Simulation summary

formula	system	functional	remark	result
chlorinated m-HfO2(-111) (2.3 terminal Cl/nm², 6.9 bridging Cl/nm²)	tetrakis(dimethylamido)hafnium adsorbed, lateral cell area: 1.31 nm²	HSE06-D3(BJ)//r2SCAN+rVV10	not checked against measurements; includes the strain of a crowded layer	adsorption energy of the intact molecule, negative when bound -0.92 eV
amorphous SiO2 after drying, with exposed, strained Si and a free OH coverage of 1.4 per nm²	reaction Mo(PhEt)2 → Mo(PhEt)* + PhEt (with further changes of bonds; Mo(PhEt)2 = bis(ethylbenzene)molybdenum), 1.45 nm² surface unit cell, gas-phase pressure of 10 Pa	transition-state theory on r2SCAN+rVV10	not checked against measurements; one patch of a glass that a learned potential made; other bonds change too; the slab has a lower form	activation energy from the local Arrhenius slope for gaseous product desorption at 250 °C 0.61 eV; log10 of the prefactor of desorption of the gaseous product in s⁻¹ at 250 °C 18.1; decadic logarithm of the rate constant for release of the gaseous product from the surface in s⁻¹ at 250 °C 12.3